Calculated properties

## H interstitial in amorphous In-Ge-O (In:Ge = 5:1), realization no. 5 of the 155-atom cell, electron chemical potential at the CBM, atomic reference ½H2
r2SCAN results
remark: a learned potential made the glass; the activation energy is too high, to judge by measurements on In-Ga-Zn oxides
ΔE_f(min) + ΔE_m(long-range) for charge state +1: -0.47 eV

## H_i in low-density a-InGaZnO4 (ρ = 5.53 g/cm³), realization no. 5 of the 168-atom cell, electron chemical potential at the CBM, atomic reference ½H2
HSE06 results
remark: a learned potential made the glass; the activation energy is too high, to judge by measurements
ΔE_f(min) + ΔE_m(long-range) for charge state +1: 0.20 eV

## interstitial H in amorphous In2O3 (in cells of 150 atoms), realization no. 2 of the 150-atom cell, electron chemical potential at the CBM, atomic reference ½H2
HSE06 results
remark: a learned potential made the glass; the activation energy is too high, to judge by measurements on In-Ga-Zn oxides
ΔE_f(min) + ΔE_m(long-range) for charge state +1: -0.40 eV

## interstitial H in amorphous In-Zn oxide (In:Zn = 5:1), 174-atom sample no. 4, Fermi level at the conduction band minimum, against ½H2
HSE06 (relaxed in HSE06) results
remark: a learned potential made the glass; the activation energy is too high, to judge by measurements
ΔE_f(min) + ΔE_m(long-range) for charge state +1: -0.26 eV

## H interstitial in amorphous Ga-Zn-O (Ga:Zn = 2:1), realization no. 1 of the 168-atom cell, electron chemical potential at the CBM, atomic reference ½H2
r2SCAN results
remark: a learned potential made the glass; the activation energy is too high, to judge by measurements
ΔE_f(min) + ΔE_m(long-range) for charge state +1: 0.78 eV

## H at an interstitial site in amorphous In-W-Zn oxide (In:W:Zn = 3:1:2 at. ratio), realization no. 3 of the 155-atom cell, electron chemical potential at the CBM, atomic reference ½H2
HSE06 (relaxed in HSE06) results
remark: a learned potential made the glass; the activation energy is too high, to judge by measurements on In-Ga-Zn oxides
ΔE_f(min) + ΔE_m(long-range) for charge state +1: 0.55 eV

## H interstitial in amorphous In-W-O (In:W = 14:1), realization no. 5 of the 156-atom cell, electron chemical potential at the CBM, atomic reference ½H2
DD-PBE0 results
remark: a learned potential made the glass; the activation energy is too high, to judge by measurements on In-Ga-Zn oxides
ΔE_f(min) + ΔE_m(long-range) for charge state +1: 0.11 eV